First-principles data

formula, functional, remark, result
LaRh2 (100)/rhombohedral BaTiO3 (11-20) junction, r²SCAN+rVV10, this method failed a lab check: work of separation, interface separation energy 1.34 J/m^2
Cu2ZnSiS4 (010)/Ba2Bi2O5 (100) junction, r²SCAN+rVV10, -, interface separation energy 0.604 J/m^2; shortest interfacial contact distance 1.95 angstrom; interfacial dipole 1.16 eV
TaS2 (0001)/hexagonal MoS2 (0001) junction, r²SCAN+rVV10, this method failed a lab check: work of separation, interface separation energy 0.418 J/m^2
K2PtCl6 (111)/Ge (111) junction, r²SCAN+rVV10, -, interface separation energy 0.707 J/m^2; shortest interfacial contact distance 2.26 angstrom; interfacial dipole 0.240 eV
NbB (001)/SnSe (100) [Pnma] junction, r²SCAN+rVV10, this method failed a lab check: work of separation, interface separation energy 1.67 J/m^2
Pd3Te2 (010)/Hf3Al3C5 (0001) junction, r²SCAN+rVV10, -, interface separation energy 2.74 J/m^2; shortest interfacial contact distance 2.27 angstrom; V_CPD 1.52 eV
cubic C (100)/Bi2OS2 (001) junction, r²SCAN+rVV10, -, interface separation energy 2.43 J/m^2; shortest interfacial contact distance 1.81 angstrom
PtAs2 (110)/Bi2O2Se (103) junction, r²SCAN+rVV10, -, interface separation energy 0.739 J/m^2; shortest interfacial contact distance 2.33 angstrom; interfacial dipole 0.347 eV